First-principles data

Crystal  System  Theory  Remark  Initial-state contribution to the defect-induced N 1s binding-energy shift of an atom 3.0 Å from the defect's center [eV]  Initial-state contribution to the defect-induced O 1s binding-energy shift of an atom 3.2 Å from the defect's center [eV]  Initial-state contribution to the defect-induced O 1s binding-energy shift of an atom 3.3 Å from the defect's center [eV]  Initial-state contribution to the defect-induced Si 2p binding-energy shift of an atom 3.6 Å from the defect's center [eV]  Initial-state contribution to the defect-induced Si 2p binding-energy shift of an atom 3.8 Å from the defect's center [eV]  Initial-state contribution to the defect-induced O 1s binding-energy shift of an atom 3.9 Å from the defect's center [eV]
4H-SiC with a nitrided SiO2 dielectric on its polar faces  O vacancy (charge 0; 3.9 Å into the amorphous SiO2 from the interface at the Si face (0001) of 4H-SiC; nearest its centre are Si at 1.5 Å, Si at 1.6 Å and O at 2.5 Å) in a stack  PBEsol on HSE06 geometries  atoms' shifts narrowly missed their lab check; one small model of the interface  0.00  0.02  0.09  -0.01  -0.05  0.06